With ωB97M-V//ωB97X-D3(BJ), we obtain for the gas-phase dissociative electron attachment e⁻ + Zr(OtBu)3 → Zr(OtBu)2⁻ + OtBu (remark: not checked against measurements) a thermochemical threshold energy at 0 K of 4.56 eV.
With CCSD(T)//ωB97X-D3(BJ), we obtain for the gas-phase ion-pair formation e⁻ + Te(OMe)2 → Te(OMe)⁻ + OCH3⁺ (rearranged) + e⁻ (remark: not checked against measurements) a thermochemical threshold energy at 0 K of 7.71 eV.
With r2SCAN-D4//ωB97X-D3(BJ), we obtain for the gas-phase dissociative electron attachment e⁻ + InMe(tBu) → InMe⁻ + tBu (remark: not checked against measurements) a thermochemical threshold energy at 0 K of 0.30 eV.
Calculations on the gas-phase ion-pair formation e⁻ + TaEtCl2 → TaCl2⁻ + C2H5⁺ + e⁻ with CCSD(T)//ωB97X-D3(BJ) (remark: not checked against measurements; a ground state's spin is unsure) yield a thermochemical threshold energy at 0 K of 9.29 eV.
Calculations on the gas-phase dissociative ionization e⁻ + GaF3(OMe2) → GaF3⁺ + Me2O + 2 e⁻ with r2SCAN-D4//ωB97X-D3(BJ) (remark: not checked against measurements) yield a thermochemical threshold energy at 0 K of 14.79 eV.
With B2GP-PLYP-D3(BJ)//ωB97X-D3(BJ), we obtain for the gas-phase dissociative electron attachment e⁻ + GeH2(OMe) → GeH2 + OCH3⁻ (remark: not checked against measurements) a thermochemical threshold energy at 0 K of 1.20 eV.
With r2SCAN-D4//ωB97X-D3(BJ), we obtain for the gas-phase ion-pair formation e⁻ + Ni(CO)2(py) → Ni(CO)(py)⁻ + CO⁺ + e⁻ (py: pyridine) (remark: not checked against measurements; the double hybrid and the other functionals disagree) a thermochemical threshold energy at 0 K of 14.60 eV.
Calculations on the gas-phase electron-impact dissociative ionization P(SH)3 + e⁻ → SH⁺ + P(SH)2 + 2e⁻ with PBE0-D3(BJ)//ωB97X-D3(BJ) (remark: not checked against measurements) yield a thermochemical threshold energy at 0 K of 12.93 eV.
Calculations on the gas-phase ion-pair formation e⁻ + Zn(OtBu) → Zn⁺ + OtBu⁻ + e⁻ with PBE0-D3(BJ)//ωB97X-D3(BJ) (remark: not checked against measurements) yield a thermochemical threshold energy at 0 K of 8.86 eV.
Calculations on the gas-phase dissociative ionization e⁻ + HfCl3(NEt2) → HfCl2(NEt2)⁺ (rearranged) + Cl + 2 e⁻ with B2GP-PLYP-D3(BJ)//ωB97X-D3(BJ) (remark: not checked against measurements) yield a thermochemical threshold energy at 0 K of 11.63 eV.
With ωB97M-V//ωB97X-D3(BJ), we obtain for the gas-phase dissociative ionization e⁻ + CuCp(NCMe) → Cu(NCMe) + Cp⁺ + 2 e⁻ (NCMe: acetonitrile) (remark: not checked against measurements) a thermochemical threshold energy at 0 K of 11.73 eV.
With PBE0-D3(BJ)//ωB97X-D3(BJ), we obtain for the CH2⁻ + SH channel of dissociative attachment to CH2SH in the gas phase (parent molecule: sulfanylmethyl radical) (remark: not checked against measurements) a thermochemical threshold energy at 0 K of 3.33 eV.
Calculations on H⁺ fragment ion production via e⁻ + CoHF → CoF + H⁺ + 2e⁻ in the gas phase with ωB97M-V//ωB97X-D3(BJ) (remark: not checked against measurements; a ground state's spin is unsure; spin-contaminated) yield a thermochemical threshold energy at 0 K of 16.33 eV.
With B2GP-PLYP-D3(BJ)//ωB97X-D3(BJ), we obtain for the dissociative (e,2e) reaction of gas-phase CdS yielding Cd⁺ and atomic S (remark: not checked against measurements) a thermochemical threshold energy at 0 K of 9.84 eV.
Calculations on the gas-phase dissociative ionization e⁻ + Ir(dmae)2 → Ir(dmae)⁺ + dmae + 2 e⁻ (dmae: 2-dimethylaminoethoxo) with B2GP-PLYP-D3(BJ)//ωB97X-D3(BJ) (remark: not checked against measurements) yield a thermochemical threshold energy at 0 K of 12.05 eV.
With PBE0-D3(BJ)//ωB97X-D3(BJ), we obtain for electron-impact cracking of SnCl3(OH) gas to SnCl3⁺ + OH + 2e⁻ (remark: not checked against measurements) a thermochemical threshold energy at 0 K of 12.13 eV.